Task: estimate the r2SCAN meta-GGA result for interstitial O in amorphous In-Ga-Zn oxide (In:Ga:Zn = 3:2:1) (at a site where it rests at charge 0 as a peroxide ion, with O bonded to In at 2.10 Å, In at 2.12 Å, and O bonded to Zn at 2.18 Å, In at 2.21 Å) (remark: a learned potential made the glass; not checked against measurements, and a related check on crystals missed; a single hole may be bound too weakly; one site in one model; a lower form of another sort isn't counted).
Answer: transition level below conduction band (0/-1) 0.50 eV, transition level below conduction band (-1/-2) 1.04 eV, transition level above valence band (0/-1) 0.61 eV and transition level above valence band (-1/-2) 0.07 eV

Q: What does HSE06 hybrid DFT give for interstitial oxygen in amorphous indium gallium oxide (In:Ga = 2:1) (mean over sites) (remark: a learned potential made the glass; not checked against measurements, and a related check on crystals missed; the RPA puts such levels lower in energy)?
A: The transition level below conduction band (0/-2) is 0.77 eV.

Q: What does HISS give for amorphous indium zinc oxide (1:1 In:Zn) with one O replaced by Cl (mean over sites) (remark: a learned potential made the glass; not checked against measurements; some sites trap no further electrons; some of its traps are shallow in r2SCAN, and may ionise in a larger cell)?
A: The transition level below conduction band (+1/-1) is -0.82 eV.

Q: What does DD-PBE0 give for N on O's site in amorphous InGaZnO4 (cooled at 3 K/ps) (at an O site originally bonded to Zn at 1.96 Å, Ga at 2.02 Å, In at 2.19 Å, In at 2.26 Å) (remark: a learned potential made the glass; not checked against measurements, and a related check on crystals missed; one site in one model)?
A: The transition level below conduction band (+1/-1) is 1.34 eV and the transition level above valence band (+1/-1) is 2.09 eV.

Task: estimate the DD-PBE0 result for N occupying the oxygen site in amorphous 1:3:2 In-Ga-Zn oxide (at an O site originally bonded to Ga at 1.82 Å, Ga at 1.83 Å, Zn at 1.99 Å) (remark: a learned potential made the glass; not checked against measurements, and a related check on crystals missed; one site in one model).
Answer: transition level below conduction band (+1/-1) 1.73 eV and transition level above valence band (+1/-1) 2.25 eV

Task: estimate the DD-PBE0 result for interstitial hydrogen in amorphous indium gallium oxide (In:Ga = 1:2) (mean over sites) (remark: a learned potential made the glass; not checked against measurements).
Answer: transition level below conduction band (+1/-1, counting only the hydride at -1) -0.30 eV

Q: What does r2SCAN meta-GGA give for interstitial molecular O2 in amorphous indium zinc oxide (In:Zn = 2:1) (at a site beside a void where it rests at charge 0 as a triplet O2 molecule, with O bonded to Zn at 2.18 Å, In at 2.62 Å, and O bonded to In at 2.59 Å) (remark: a learned potential made the glass; not checked against measurements, and a related check on crystals missed; one site in one model; includes a lasting rearrangement of the glass)?
A: The transition level below conduction band (0/-1) is 0.51 eV.

Q: What does HSE06 hybrid DFT give for an interstitial O2 molecule in amorphous In-Ga-Zn oxide (In:Ga:Zn = 2:3:1) (at a site beside a void where it rests at charge 0 as a triplet O2 molecule, with O bonded to no metal, and O bonded to no metal) (remark: a learned potential made the glass; not checked against measurements, and a related check on crystals missed; one site in one model; includes a lasting rearrangement of the glass)?
A: The transition level below conduction band (0/-1) is 0.64 eV and the transition level below conduction band (-1/-2) is 0.67 eV.

Task: estimate the HSE06 (relaxed in HSE06) result for a defect of charge +2 consisting of holes self-trapped as a peroxide in an amorphous oxide of indium, gallium and zinc in the atomic ratio 2:1:2 (on atoms within a few Å of an O site at the top of the valence band, originally bonded to Zn at 1.98 Å, In at 2.13 Å, In at 2.14 Å) (remark: a learned potential made the glass; not checked against measurements, and a related check on crystals missed; one site in one model).
Answer: transition level below conduction band (+2/0) 1.12 eV and transition level above valence band (+2/0) 1.32 eV

Task: estimate the HISS result for F on O's site in amorphous In-Zn oxide (In:Zn = 1:5) (at an O site originally bonded to Zn at 1.94 Å, Zn at 1.94 Å, Zn at 1.96 Å, Zn at 1.96 Å) (remark: a learned potential made the glass; not checked against measurements; one site in one model; includes a lasting rearrangement of the glass).
Answer: transition level below conduction band (+1/-1) -0.38 eV

Q: What does HISS give for F occupying the oxygen site in amorphous 3:1:2 In-Ga-Zn oxide (at an O site originally bonded to Ga at 1.80 Å, In at 2.07 Å, In at 2.24 Å) (remark: a learned potential made the glass; not checked against measurements; one site in one model; the ion has left its site, so it's more like an interstitial near a neutral vacancy)?
A: The transition level below conduction band (+1/-1) is -0.50 eV.

Q: What does HISS give for N on O's site in amorphous In-Zn oxide (In:Zn = 1:3) (at an O site originally bonded to Zn at 1.95 Å, Zn at 1.98 Å, Zn at 2.01 Å, In at 2.22 Å) (remark: a learned potential made the glass; not checked against measurements, and a related check on crystals missed; one site in one model)?
A: The transition level below conduction band (+1/-1) is 1.41 eV and the transition level above valence band (+1/-1) is 1.45 eV.

Task: estimate the r2SCAN meta-GGA result for interstitial O in amorphous In-Ga oxide (In:Ga = 1:5) (mean over sites) (remark: a learned potential made the glass; not checked against measurements, and a related check on crystals missed; the RPA puts such levels lower in energy).
Answer: transition level below conduction band (0/-2) 1.17 eV

Q: What does r2SCAN meta-GGA give for N occupying the oxygen site in amorphous 2:1:1 In-Ga-Zn oxide (at an O site originally bonded to Zn at 1.94 Å, In at 2.12 Å, In at 2.14 Å, In at 2.19 Å) (remark: a learned potential made the glass; not checked against measurements, and a related check on crystals missed; the RPA puts such levels lower in energy; one site in one model)?
A: The transition level below conduction band (+1/-1) is 0.72 eV.

Task: estimate the DD-PBE0 result for interstitial O in amorphous In-Ga-Zn oxide (In:Ga:Zn = 10:1:1) (at a site where it rests at charge 0 as a peroxide ion, with O bonded to In at 2.23 Å, In at 2.25 Å, and O bonded to Zn at 1.97 Å, In at 2.26 Å, In at 2.41 Å) (remark: a learned potential made the glass; not checked against measurements, and a related check on crystals missed; one site in one model).
Answer: transition level below conduction band (0/-2) 0.68 eV and transition level above valence band (0/-2) 2.08 eV

Task: estimate the DD-PBE0 result for V_O defect in amorphous In-Ga-Zn oxide, In/Ga/Zn = 1/4/1 (174-atom sample no. 1) (remark: a learned potential made the glass; not checked against measurements; corrected for the glass's own relaxation).
Answer: transition level below conduction band (+2/0, between each charge's most stable site) 0.13 eV

Task: estimate the DD-PBE0 result for N occupying the oxygen site in amorphous 3:1:1 In-Ga-Zn oxide (at an O site originally bonded to Ga at 1.87 Å, In at 2.18 Å, In at 2.25 Å, In at 2.30 Å) (remark: a learned potential made the glass; not checked against measurements, and a related check on crystals missed; one site in one model).
Answer: transition level below conduction band (+1/-1) 1.31 eV and transition level above valence band (+1/-1) 1.70 eV

Q: What does HSE06 hybrid DFT give for interstitial oxygen in amorphous indium zinc oxide (In:Zn = 1:2) (at a site where it rests at charge 0 as a peroxide ion, with O bonded to Zn at 2.00 Å, Zn at 2.07 Å, In at 2.24 Å, and O bonded to In at 2.19 Å, In at 2.51 Å) (remark: a learned potential made the glass; not checked against measurements, and a related check on crystals missed; the RPA puts such levels lower in energy; one site in one model)?
A: The transition level below conduction band (0/-2) is 0.75 eV.

Task: estimate the rev-vdW-DF2 result for O_B defect in a freestanding h-BN monolayer (remark: the same atoms are lower as another defect; the conduction band edge is a weakly bound state; such values missed their lab check).
Answer: transition level below conduction band (+1/0) 4.65 eV and transition level below conduction band (0/-1) 1.70 eV

Task: estimate the HSE06 hybrid DFT result for a-Ga2O3 containing one V_O (180-atom sample no. 3) (remark: a learned potential made the glass; not checked against measurements; the RPA puts such levels lower in energy).
Answer: transition level below conduction band (+2/0, between each charge's most stable site) 0.29 eV

Task: estimate the HSE06 (relaxed in HSE06) result for interstitial hydrogen in amorphous indium gallium zinc oxide (In:Ga:Zn = 1:1:4) (156-atom sample no. 2) (remark: a learned potential made the glass; not checked against measurements; the RPA puts such levels lower in energy).
Answer: transition level below conduction band (+1/-1, between each charge's most stable site, counting only the hydride at -1) -1.00 eV and transition level below conduction band (+1/-1, between each charge's most stable site) -0.79 eV

Q: What does HSE06 hybrid DFT give for interstitial H in amorphous In-Ga-Zn oxide (In:Ga:Zn = 4:2:3) (168-atom sample no. 1) (remark: a learned potential made the glass; not checked against measurements; the RPA puts such levels lower in energy)?
A: The transition level below conduction band (+1/-1, between each charge's most stable site, counting only the hydride at -1) is -1.10 eV and the transition level below conduction band (+1/-1, between each charge's most stable site) is -1.04 eV.

Q: What does HISS give for interstitial H in amorphous Ga-Zn oxide (Ga:Zn = 1:2) (156-atom sample no. 4) (remark: a learned potential made the glass; not checked against measurements)?
A: The transition level below conduction band (+1/-1, between each charge's most stable site, counting only the hydride at -1) is -0.17 eV and the transition level below conduction band (+1/-1, between each charge's most stable site) is -0.16 eV.

Q: What does r2SCAN meta-GGA give for N occupying the oxygen site in amorphous 5:1:3 In-Ga-Zn oxide (at an O site originally bonded to Zn at 1.99 Å, In at 2.08 Å, Zn at 2.12 Å, In at 2.19 Å) (remark: a learned potential made the glass; not checked against measurements, and a related check on crystals missed; the RPA puts such levels lower in energy; one site in one model; may include the glass's own relaxation)?
A: The transition level below conduction band (+1/-1) is 0.33 eV.